ArFeF4 in P21/c | r²SCAN+rVV10 | E_f -1.86 eV atom⁻¹
Mg4Ni2PtO8 in C2/m | r²SCAN+U | E_f -2.11 eV atom⁻¹
Ta2WOs in F-43m, No. 216 | PBE | E_f -0.11 eV atom⁻¹
Ca2PtRhO6 in P21/m, No. 11 | r²SCAN | E_f -1.85 eV atom⁻¹